First-principles data

Cu₂AuSn in F-43m by PET-OMat-S (machine-learned potential) -> wavenumber of the lowest-lying optical phonon at the Brillouin zone centre (negative if imaginary) 85.97 cm⁻¹
SnO in Pmn2₁, uniaxial [001] strain of +0.5% by PBE+D3(BJ) -> wavenumber of the lowest-lying optical phonon at the Brillouin zone centre (negative if imaginary) 95.81 cm⁻¹
ordered Cd₀.₅Zn₀.₅Se₀.₅Te₀.₅ in R3m, +1.6% (0001) biaxial strain by Stillinger-Weber (force field) -> wavenumber of the lowest-lying optical phonon at the Brillouin zone centre (negative if imaginary) 68.67 cm⁻¹
Be₁₂Cr in I4/mmm by SevenNet-0 (machine-learned potential) -> wavenumber of the lowest-lying optical phonon at the Brillouin zone centre (negative if imaginary) 182.0 cm⁻¹